Ca₂Cu [Pnma, orthorhombic], r2SCAN structure, axes b < a < c by PBEsol + Boltzmann transport with a constant mean free path (remark: the same calculation in r2SCAN missed its lab check; without dispersion, so weakly bound layers or chains may lie too far apart) → ordinary RH at 295 K (H ∥ a, low-field limit, negative if electron-like) -0.278 ×10⁻¹⁰ m³/C, 295 K ordinary Hall coeff. (low field, B along b, − for electrons, + for holes) 1.20 ×10⁻¹⁰ m³/C, ordinary part of the weak-field Hall coefficient at 295 K for H//c (RH < 0 if electron-like) 2.88 ×10⁻¹⁰ m³/C, 295 K ordinary Hall coeff. (low field, avg. over directions, − for electrons, + for holes) 1.26 ×10⁻¹⁰ m³/C
SrGa₂H₂ [P3̄m1, trigonal], r2SCAN structure by LAK + Boltzmann transport with a constant relaxation time (remark: the same calculation in r2SCAN missed its lab check on Hall coefficients for a constant mean free path; its Fermi surface is small, so slight doping could change this greatly; the mean Hall coefficient's sign depends on the scattering that is assumed) → ordinary RH at 295 K (H ∥ a, low-field limit, negative if electron-like) -50.3 ×10⁻¹⁰ m³/C, ordinary part of the weak-field Hall coefficient at 295 K for H//c (RH < 0 if electron-like) 420 ×10⁻¹⁰ m³/C, 295 K ordinary Hall coeff. (low field, avg. over directions, − for electrons, + for holes) 106 ×10⁻¹⁰ m³/C
LaIrGe₃ [I4mm, tetragonal], r2SCAN structure by HSE06 + Boltzmann transport with a constant relaxation time (remark: the same calculation in r2SCAN missed its lab check on Hall coefficients for a constant mean free path) → ordinary RH at 295 K (H ∥ a, low-field limit, negative if electron-like) 2.13 ×10⁻¹⁰ m³/C, ordinary part of the weak-field Hall coefficient at 295 K for H//c (RH < 0 if electron-like) 3.85 ×10⁻¹⁰ m³/C, 295 K ordinary Hall coeff. (low field, avg. over directions, − for electrons, + for holes) 2.71 ×10⁻¹⁰ m³/C
Au₃Cd [Pm3̄m, cubic], r2SCAN structure by PBEsol + Boltzmann transport with a constant mean free path (remark: the same calculation in r2SCAN missed its lab check) → low-field ordinary Hall constant at 295 K (positive if hole-like) -0.758 ×10⁻¹⁰ m³/C